Calculated properties

We ran G0W0@ωB97X-D3(BJ)//ωB97X-D3(BJ) on gaseous La(OMe) (name: methoxolanthanum) (remark: not checked against measurements) and found that its vertical ionization energy from occupied level 1 (counted from the HOMO, degenerate levels as one) is 5.3 eV, its vertical ionization energy from occupied level 2 (counted from the HOMO, degenerate levels as one) is 10.7 eV, its vertical ionization energy from occupied level 3 (counted from the HOMO, degenerate levels as one) is 14.5 eV, its vertical ionization energy from occupied level 4 (counted from the HOMO, degenerate levels as one) is 15.3 eV, its vertical ionization energy from occupied level 5 (counted from the HOMO, degenerate levels as one) is 21.4 eV and its vertical ionization energy from occupied level 6 (counted from the HOMO, degenerate levels as one) is 26.1 eV.
When gaseous GaMe(dmae) (name: (2-dimethylaminoethoxo)(methyl)gallium) is calculated with G0W0@ωB97X-D3(BJ)//ωB97X-D3(BJ) (remark: not checked against measurements), the vertical ionization energy from occupied level 1 (counted from the HOMO, degenerate levels as one) is 6.5 eV, the vertical ionization energy from occupied level 2 (counted from the HOMO, degenerate levels as one) is 9.1 eV, the vertical ionization energy from occupied level 3 (counted from the HOMO, degenerate levels as one) is 9.4 eV, the vertical ionization energy from occupied level 4 (counted from the HOMO, degenerate levels as one) is 9.6 eV, the vertical ionization energy from occupied level 5 (counted from the HOMO, degenerate levels as one) is 9.9 eV and the vertical ionization energy from occupied level 6 (counted from the HOMO, degenerate levels as one) is 10.1 eV.
We ran G0W0@ωB97X-D3(BJ)//ωB97X-D3(BJ) on gaseous HfCp2(NH2)2 (name: diamidobis(cyclopentadienyl)hafnium) (remark: not checked against measurements) and found that its vertical ionization energy from occupied level 1 (counted from the HOMO, degenerate levels as one) is 7.6 eV, its vertical ionization energy from occupied level 2 (counted from the HOMO, degenerate levels as one) is 8.5 eV, its vertical ionization energy from occupied level 3 (counted from the HOMO, degenerate levels as one) is 8.9 eV, its vertical ionization energy from occupied level 4 (counted from the HOMO, degenerate levels as one) is 9.1 eV, its vertical ionization energy from occupied level 5 (counted from the HOMO, degenerate levels as one) is 9.3 eV and its vertical ionization energy from occupied level 6 (counted from the HOMO, degenerate levels as one) is 11.7 eV.
We ran G0W0@ωB97X-D3(BJ)//ωB97X-D3(BJ) on gaseous RuF(NH2) (name: amidofluororuthenium) (remark: not checked against measurements) and found that its vertical ionization energy from occupied level 1 (counted from the HOMO, degenerate levels as one) is 9.0 eV, its vertical ionization energy from occupied level 2 (counted from the HOMO, degenerate levels as one) is 9.3 eV, its vertical ionization energy from occupied level 3 (counted from the HOMO, degenerate levels as one) is 9.3 eV, its vertical ionization energy from occupied level 4 (counted from the HOMO, degenerate levels as one) is 9.8 eV, its vertical ionization energy from occupied level 5 (counted from the HOMO, degenerate levels as one) is 11.0 eV and its vertical ionization energy from occupied level 6 (counted from the HOMO, degenerate levels as one) is 11.3 eV.